| crystal | case | theory | remark | ΔE_seg from a substitutional site in bulk NiAl (negative = attractive) [eV] |
|---|---|---|---|---|
| Zr substituting for Al at the Σ5 (210)[001] symmetric tilt grain boundary in NiAl with the CsCl structure | substituting for Al 1.9 Å from the boundary plane, one solute atom per 0.73 nm² | DFT (r2SCAN) | not checked against measurements | -0.88 |